Within r²SCAN, Zr2VMo5N3 (space group P4/mmm) is found to have a magnetic moment of 0.00 Bohr magnetons per atom. Within r²SCAN+rVV10, TlAg2IO6 (space group R-3) is found to have a B_0 of 131 GPa.